DFT results

r²SCAN+SOC predicts that NbCrPt6 (space group P4/mmm) has a magnetic moment of 0.46 μ_B/atom.

r2SCAN gives NiOBr (space group #59) (lattice fixed to that of TiOBr) a magnetic moment of 0.33 μ_B/atom.

mBEEF predicts that NiCo (space group #221) has a magnetic moment of 1.31 μ_B/atom. In the lab, Co0.5Ni0.5 (alloy, Fm-3m) shows a saturation moment per atom of 1.14 μB.

r2SCAN gives MnSeO4 (space group Cmcm) (-2.25% biaxial strain in the (001) plane, other dimensions held) a magnetic moment of 0.83 μ_B/atom.